DFT results

hexagonal diamond elemental silicon, -0.5% uniaxial strain along [0001] | DFT (PBEsol) | lowest zone-center optical phonon frequency (negative if imaginary) 91.27 1/cm | average κL at 300 K 102.5 W/(m·K) | basal-plane (⊥ c) lattice thermal conductivity at T = 300 K 105.5 W/(m·K) | c-axis lattice thermal conductivity at 300 K 96.40 W/(m·K) | direction-averaged lattice contribution to the thermal conductivity at 300 K with every element isotopically pure 107.4 W/(m·K); vs experiment: unstrained Si (Fd-3m): thermal conductivity = 150 W/(m K) (bulk)
RbFeS2 in C2/c | GAM | net magnetization 0.00 μ_B/atom